Within LAK, cubic BaBiN3 [Pm-3m] (with the lattice vectors of BaBiO3) is found to have a density of states within about 0.2 eV of the Fermi energy of 1.145 states/eV per atom.

hexagonal NScZr [P-6m2] was studied in PET-MAD-S 1.6 (machine-learned potential), where its volume equals 15.8 Å³/atom.

Within AM05, Ta6FeAlGa [P-6] (+1% uniaxial strain along [0001]) is found to have a computed E_gap of 0.00 eV.

Within HSEsol, monoclinic AgCuGa2W4 [Pm] is found to have a computed E_gap of 0.00 eV.